DFT (PBEsol) run on ordered Mg₀.₅Zn₀.₅S (space group Pna2₁), neutral Zn-on-Mg antisite (ZnMg), 32-atom cell, from the pure elements finished: formation energy E_f = 1.23 eV
HSE06 hybrid DFT run on RuPtO₄ (space group I4₁md), neutral vacancy on the Ru sublattice (VRu), 24-atom cell, from the pure elements (remark: doubtful: it includes the strain energy of another functional's geometry) finished: formation energy E_f = 6.08 eV
HSE06 hybrid DFT run on Au₅Ag₄Zn₄ (space group P1̄), neutral Au-on-Ag antisite (AuAg), 26-atom cell, from the pure elements (remark: doubtful: it includes the strain energy of another functional's geometry) finished: formation energy E_f = -0.16 eV
r2SCAN+rVV10 run on Ba₂YAuO₆ (space group Fm3̄m), neutral Y-on-Au antisite (YAu), 40-atom cell, from the pure elements finished: formation energy E_f = -5.24 eV
DFT-LDA run on TiNi5Cu2 (space group I4/mmm), neutral Cu vacancy, 32-atom cell, from the pure elements (remark: doubtful: it includes the strain energy of another functional's geometry) finished: formation energy E_f = 1.85 eV
PET-OMat-S (machine-learned potential) run on Ti₂TaB₆ (space group P3̄1m), neutral vacancy on the Ta sublattice (VTa), 54-atom cell, from the pure elements finished: formation energy E_f = 3.45 eV
PET-OMat-S+D3(BJ) (machine-learned potential) run on AgRhGeS₄ (space group Imma), neutral vacancy on the Ge sublattice (VGe), 28-atom cell, from the pure elements finished: formation energy E_f = 4.25 eV
MS-PBEl run on Sc₅Si₂Bi (space group Fmmm), neutral Si-on-Bi antisite (SiBi), 32-atom cell, from the pure elements (remark: doubtful: it includes the strain energy of another functional's geometry) finished: formation energy E_f = 0.08 eV
r2SCAN+rVV10 run on Pb₇Se₅Te₂ (space group C2/m), neutral vacancy on the Pb sublattice (VPb) (site 4 of 4), 42-atom cell, from the pure elements finished: formation energy E_f = 2.34 eV
r2SCAN+rVV10 run on In₃PAs₂ (space group P3m1), neutral vacancy on the In sublattice (VIn) (site 3 of 6), 48-atom cell, from the pure elements (remark: doubtful: it includes the strain energy of another functional's geometry) finished: formation energy E_f = 3.79 eV
MS0 run on SnGe2STe2 (space group P3m1), neutral S vacancy, 24-atom cell, from the pure elements (remark: doubtful: it includes the strain energy of another functional's geometry) finished: formation energy E_f = 2.37 eV
r2SCAN+SOC run on Hf₄NbCN₄ (space group R3m), neutral vacancy on the Hf sublattice (VHf) (site 2 of 4), 30-atom cell, from the pure elements (remark: doubtful: it includes the strain energy of another functional's geometry) finished: formation energy E_f = 3.28 eV